With r²SCAN+rVV10//rev-vdW-DF2, we obtain for the reaction WO2Cl2(g) + 3/11 chd(g) → W(s) + 3/11 CO2(g) + 15/11 CO(g) + 2 HCl(g) + 1/11 H2O(g) (chd: 1,3-cyclohexadiene) (remark: this method missed its lab check, putting depositions too far uphill) a ΔEel for the reaction of 3.36 eV, a Gibbs free energy of reaction at 200 °C and 1 bar partial pressure of each gas of 1.49 eV, a Gibbs free energy of reaction at 300 °C and 1 bar partial pressure of each gas of 1.15 eV and a Gibbs free energy of reaction at 400 °C and 1 bar partial pressure of each gas of 0.81 eV.